cubic Li3S4V [P-43m, no. 215] by r2SCAN => net magnetic moment μ 0.00 μB/atom